First-principles data

formula; symmetry; theory; remark; ΔE_mix vs. Pm3̄m CsPbBr₃ and Pm3̄m CsPbI₃ [meV atom⁻¹]
Cs2Pb2I5Br; I4/mmm; DFT (r2SCAN); doubtful: the cell and its end members may not have kept one structure; 2.995
ordered CsPbI₀.₅Br₂.₅; No. 139; DFT (r2SCAN); doubtful: the cell and its end members may not have kept one structure; 3.875